DFT results

When monoclinic Cu4Al2InBS8 [C2] ((001) in-plane biaxial strain of -0.5%) is calculated with PET-OMAD-S (machine-learned potential), the average volume per atom is 17.4 Å^3/atom.
When tetragonal CrPtPd6 [P4/mmm] is calculated with DFT-HSE06, the average volume per atom is 14.9 Å^3/atom.
We ran SevenNet-0 (machine-learned potential) on rhombohedral Zn2HfPbO6 [R3] and found that its average volume per atom is 12.4 Å^3/atom.
We ran PET-OMat-S (machine-learned potential) on rhombohedral NbB3 [R-3m] and found that its average volume per atom is 9.1 Å^3/atom.